We ran HSE06 ΔSCF on r2SCAN+rVV10 geometries on a surface Hf atom (bonded to 6 O, and to Cl of the adsorbate; 1.5 Å below the adsorbate-free surface's top heavy atom; one of 2 alike) beside reacted Si(nPr)Cl3 (split into C3H7Cl2Si (on Hf and O) and Cl (on Hf)) on hydroxylated monoclinic HfO2 (-111) facet with 2.3 terminal OH and 2.3 μ-OH groups per nm² (coverage = 0.76/nm2) (remark: its lab check passed, but had no case like this; other products may be lower; less sure for a transition metal in a compound) and found that its core-level Hf 4f7/2 binding-energy shift (relative to the substrate's own line) is 0.09 eV.